First-principles data

## InSbTe$_2$Se, freestanding sheet, at the lattice parameters of BiSbTe$_2$Se
DFT (r2SCAN) results
remark: doubtful
conduction band minimum below the vacuum level: 5.17 eV

## In3GaSe4, sheet
MS2 results
remark: doubtful
conduction band minimum below the vacuum level: 4.41 eV

## TlGaSe2, sheet
DFT (PBE) results
remark: doubtful
conduction band minimum below the vacuum level: 4.61 eV

## gallium(II) telluride, freestanding sheet, uniaxially strained in-plane by +3%, normal to a shortest lattice vector, remaining dimensions unchanged
PBEsol+D3(BJ) results
conduction band minimum below the vacuum level: 3.70 eV

## yttrium oxychloride, freestanding sheet
DFT (r2SCAN) results
conduction band minimum below the vacuum level: 1.87 eV

## indium monoselenide, freestanding sheet
hybrid DFT (HSE06) results
conduction band minimum below the vacuum level: 4.23 eV

## WS2, sheet, -1% biaxial strain in its plane
revPBE results
conduction band minimum below the vacuum level: 3.67 eV

## gallium(II) sulfide, freestanding sheet, uniaxial strain ε$_{yy}$ = +6%, y in-plane and ⊥ shortest lattice vector
DFT (PBEsol) results
conduction band minimum below the vacuum level: 4.08 eV

## Ga2Te2Se, sheet
DFT (PBEsol) results
conduction band minimum below the vacuum level: 4.14 eV

## molybdenum ditelluride, freestanding sheet, biaxial in-plane strain ε = +4%
LAK results
conduction band minimum below the vacuum level: 4.29 eV

## BiSbBr$_6$, freestanding sheet
WC results
conduction band minimum below the vacuum level: 4.02 eV

## ordered Sn$_{0.5}$Ge$_{0.5}$S, freestanding sheet, uniaxial strain ε$_{yy}$ = +1.5%, y in-plane and ⊥ shortest lattice vector
DFT (r2SCAN) results
conduction band minimum below the vacuum level: 3.83 eV

## ordered Sn$_{0.5}$Ge$_{0.5}$Se$_{0.5}$Te$_{0.5}$, freestanding sheet, uniaxial strain ε$_{yy}$ = -1.6%, y in-plane and ⊥ shortest lattice vector
HSE06@PBE results
remark: doubtful
conduction band minimum below the vacuum level: 3.01 eV

## Bi3SbTe6, sheet, +1.2% uniaxial strain along a shortest lattice vector
HSE06@PBE results
conduction band minimum below the vacuum level: 4.35 eV

## Ga4Se3S, sheet, +1% biaxial strain in its plane
SCAN results
conduction band minimum below the vacuum level: 3.77 eV

## ordered Hf$_{0.5}$Zr$_{0.5}$SSe, freestanding sheet
PBE0@PBE results
conduction band minimum below the vacuum level: 4.47 eV

## ordered W$_{0.5}$Mo$_{0.5}$SSe, freestanding sheet, biaxial in-plane strain ε = +3.2%
PBE+rVV10L results
remark: doubtful
conduction band minimum below the vacuum level: 4.23 eV

## Hf2S3Se, sheet, +3% uniaxial strain in its plane, at right angles to a shortest lattice vector
RPBE results
conduction band minimum below the vacuum level: 4.91 eV

## HfZrS4, sheet
DFT (r2SCAN) results
conduction band minimum below the vacuum level: 5.19 eV

## gallium(III) nitride, freestanding sheet
DFT (r2SCAN) results
conduction band minimum below the vacuum level: 2.83 eV

## ordered Ge$_{0.5}$Sn$_{0.5}$Se$_2$, freestanding sheet, biaxial in-plane strain ε = +3.2%
DFT (r2SCAN) results
conduction band minimum below the vacuum level: 5.82 eV

## PtPdSe$_2$S$_2$, freestanding sheet, biaxial in-plane strain ε = -0.8%
hybrid DFT (HSE06) results
conduction band minimum below the vacuum level: 4.01 eV

## gallium(II) selenide, freestanding sheet, uniaxially strained in-plane by +3%, normal to a shortest lattice vector, remaining dimensions unchanged
PBE+SOC results
conduction band minimum below the vacuum level: 4.28 eV

## MoSSe, freestanding sheet, biaxial in-plane strain ε = +0.5%
DFT (PBE) results
remark: doubtful
conduction band minimum below the vacuum level: 4.56 eV